Simulation summary

Co10GaB3 (Fm-3m) was studied in r²SCAN, where its shortest Co–B distance equals 2.02 angstrom and its shortest Co–Ga distance equals 2.36 angstrom.
Au$_{6}$In (R-3, No. 148) was studied in r²SCAN, where its shortest Au–Au distance equals 2.82 angstrom and its shortest In–In distance equals 2.91 angstrom.
PbCd$_{2}$MnCl$_{8}$ (P2/m, No. 10) was studied in r²SCAN+U+rVV10, where its shortest Mn–Cl distance equals 2.52 angstrom, its shortest Cd–Cl distance equals 2.64 angstrom and its shortest Pb–Cl distance equals 2.85 angstrom.
Within r²SCAN, Ca$_{2}$NiZn$_{3}$Ga$_{4}$ (P-4m2, No. 115) is found to have a shortest Ni–Ga distance of 2.44 angstrom, a shortest Zn–Ga distance of 2.44 angstrom and a shortest Ca–Zn distance of 3.19 angstrom.
Sr$_{2}$MnNbO$_{6}$ (C2/c, No. 15) was studied in r²SCAN+U, where its shortest Nb–O distance equals 1.91 angstrom, its shortest Mn–O distance equals 1.94 angstrom and its shortest Sr–O distance equals 2.56 angstrom.
La$_{3}$Ni$_{4}$ (Cmcm, No. 63) was studied in r²SCAN, where its shortest Ni–Ni distance equals 2.47 angstrom and its shortest La–Ni distance equals 2.72 angstrom.
LaCoAsN (P4/nmm, No. 129) was studied in r²SCAN, where its shortest As–N distance equals 1.91 angstrom, its shortest Co–As distance equals 2.28 angstrom and its shortest La–N distance equals 2.42 angstrom.
CaAuZn$_{11}$ (C2/m, No. 12) was studied in r²SCAN, where its shortest Zn–Zn distance equals 2.55 angstrom, its shortest Au–Zn distance equals 2.59 angstrom and its shortest Ca–Zn distance equals 3.17 angstrom.